{"compound": "bare Rh(111)", "system": "ordered monolayer of the thiol C12H10S (R-SH → RS* + ½ H2, R = biphenyl-4-yl), 4.02 molecules per nm², 2 per cell", "method": "rev-vdW-DF2", "remark": "not checked against measurements", "average reaction energy per adsorbate (uncoated surface and gas as reference, negative = favourable) [eV]": -2.55, "energy change per unit area on reaction of the gas with the uncoated surface (negative if energy is released) [eV/nm²]": -10.3, "work function Φ of the uncoated substrate [eV]": 5.45}